DFT results

When Ba at a substitutional site in C [Fd-3m] is calculated with DFT-r2SCAN (remark: the spin is unsure), the number of unpaired electrons (q = +2) is 2, the number of unpaired electrons (q = +1) is 1, the number of unpaired electrons (q = 0) is 0.0, the number of unpaired electrons (q = -1) is 1, the number of unpaired electrons (q = -2) is 0.0 and the local magnetic moment on the Ba atom in charge state +2, within its PAW sphere is 0.17 μ_B. We ran DFT-r2SCAN on a Re substitutional on Zn in B4 ZnO (remark: the spin is unsure) and found that its number of unpaired electrons (q = +4) is 1, its number of unpaired electrons (q = +3) is 2, its number of unpaired electrons (q = +2) is 1, its local magnetic moment on the Re atom in charge state +4, within its PAW sphere is 0.77 μ_B and its local magnetic moment on the Re atom in charge state +3, within its PAW sphere is 1.59 μ_B.